DFT results

## Hf-site W near the a-HfO2/a-InGaZn4O7 interface, 0.6 Å into the amorphous HfO2 from interface 1, at a site bonded to 5 O
TASK results
remark: one site in one model; one charge is only metastable; the same calculation in HSE06 missed its lab check
(+2/+1) charge transition level above the VBM of amorphous InGaZn4O7: 2.37 eV